Computed values

Within rev-vdW-DF2, the fragmentation of Si(CH<sub>3</sub>)<sub>3</sub>(OC(CH<sub>3</sub>)(CHC(CH<sub>3</sub>)(O))) adsorbed on Cu(111) into the surface species Si(CH<sub>3</sub>)<sub>3</sub> and 2,4-pentanedionate (acac: acetylacetonate) is found to have a d<sub>TS</sub>(O-Si), breaking bond of 2.10 Å, an imaginary frequency of the transition state (magnitude, rigid slab) of 180 1/cm, a Q<sub>ads</sub>^TS (Bader, net) of -0.34 e and a ZPE correction to E<sub>a</sub>,fwd of -0.06 eV.
Within rev-vdW-DF2, the reaction SiIOCH3* → CH3O* + SiI* on Si-terminated ZrSi2(021) (axes c < a < b) is found to have a d<sub>TS</sub>(O-Si), breaking bond of 2.38 Å, an imaginary frequency of the transition state (magnitude, rigid slab) of 32 1/cm, a Q<sub>ads</sub>^TS (Bader, net) of -0.90 e and a ZPE correction to E<sub>a</sub>,fwd of -0.02 eV.